Sn$_2$Au$_3$K [No. 15] by r2SCAN → crystal density 8.47 g/cm^3, energy relative to competing phases 56 meV atom⁻¹, cohesion energy 3.16 eV per atom, N(E$_F$) 0.19 per eV per atom
SrCrO4 [I41/a] by PBE → crystal density 3.93 g/cm^3, energy relative to competing phases 25 meV atom⁻¹, cohesion energy 5.44 eV per atom [measured: SrCrO4 (monoclinic, P21/c): density = 3.895 g/cm³ (288 K)]
ScTl$_3$F$_6$ [No. 9] by r2SCAN → crystal density 6.99 g/cm^3, energy relative to competing phases 17 meV atom⁻¹, cohesion energy 4.41 eV per atom
BiCaLi [No. 186] by r²SCAN+rVV10 → crystal density 5.54 g/cm^3, cohesion energy 3.07 eV per atom
EuSi$_2$O$_5$ [No. 15] by PBE → crystal density 5.44 g/cm^3, energy relative to competing phases 152 meV atom⁻¹, cohesion energy 6.06 eV per atom, N(E$_F$) 0.07 per eV per atom
Sr4FeScO8 [P4/mmm] by r2SCAN → crystal density 4.91 g/cm^3, energy relative to competing phases 66 meV atom⁻¹, cohesion energy 5.53 eV per atom, N(E$_F$) 0.42 per eV per atom
Bi3Se4 [R-3m] by r²SCAN+rVV10 → crystal density 7.69 g/cm^3, energy relative to competing phases 76 meV atom⁻¹, cohesion energy 2.98 eV per atom, N(E$_F$) 0.37 per eV per atom
CsTlBaTe3 [Cmcm] by PBE → crystal density 4.98 g/cm^3, energy relative to competing phases 43 meV atom⁻¹, cohesion energy 2.93 eV per atom
PdScAs [No. 216] by r²SCAN+rVV10 → crystal density 6.70 g/cm^3, energy relative to competing phases 89 meV atom⁻¹, cohesion energy 5.05 eV per atom
URuRhZn [P4/nmm] by r2SCAN → crystal density 12.72 g/cm^3, cohesion energy 5.11 eV per atom, N(E$_F$) 0.646 per eV per atom
TaCu$_3$S$_4$ [No. 215] by r2SCAN → crystal density 5.56 g/cm^3, energy relative to competing phases 67 meV atom⁻¹, cohesion energy 4.59 eV per atom
OsCoO$_4$ [No. 82] by PBE → crystal density 4.37 g/cm^3, energy relative to competing phases 163 meV atom⁻¹, cohesion energy 5.15 eV per atom, N(E$_F$) 0.33 per eV per atom
α-IrV [No. 65] by PBE → crystal density 14.61 g/cm^3, energy relative to competing phases -24 meV atom⁻¹, cohesion energy 6.89 eV per atom, N(E$_F$) 0.65 per eV per atom
AlNi$_4$Ti$_3$ [No. 123] by PBE → crystal density 6.32 g/cm^3, cohesion energy 5.25 eV per atom, N(E$_F$) 1.17 per eV per atom
Li2(BF4)F [I41/amd] by PBE → crystal density 2.36 g/cm^3, energy relative to competing phases 41 meV atom⁻¹, cohesion energy 4.84 eV per atom
TaBe4C3 [P3m1] by r2SCAN → crystal density 6.64 g/cm^3, energy relative to competing phases 61 meV atom⁻¹, cohesion energy 6.08 eV per atom, N(E$_F$) 0.11 per eV per atom
ZrAl$_2$MgN$_4$ [No. 160] by r2SCAN → crystal density 4.24 g/cm^3, energy relative to competing phases 63 meV atom⁻¹, cohesion energy 5.78 eV per atom
Sr2MnO3F [P4/nmm] by r2SCAN → crystal density 5.14 g/cm^3, energy relative to competing phases 27 meV atom⁻¹, cohesion energy 5.33 eV per atom
CrFeCuO$_4$ [No. 74] by r²SCAN+U → crystal density 5.36 g/cm^3
Li2CuGe [P4/nmm] by r2SCAN → crystal density 4.65 g/cm^3, cohesion energy 3.02 eV per atom, N(E$_F$) 0.26 per eV per atom
Li$_2$BC$_3$N$_3$ [No. 59] by r2SCAN → crystal density 1.30 g/cm^3, energy relative to competing phases 511 meV atom⁻¹, cohesion energy 5.39 eV per atom
Mg$_2$NaPBr$_2$ [No. 164] by r²SCAN+rVV10 → crystal density 2.89 g/cm^3, energy relative to competing phases 37 meV atom⁻¹, cohesion energy 3.21 eV per atom
IrKSe$_2$ [No. 166] by PBE → crystal density 6.89 g/cm^3, energy relative to competing phases -19 meV atom⁻¹, cohesion energy 3.98 eV per atom
RuReVP [No. 82] by r2SCAN → crystal density 11.70 g/cm^3, energy relative to competing phases 102 meV atom⁻¹, cohesion energy 5.97 eV per atom, N(E$_F$) 0.74 per eV per atom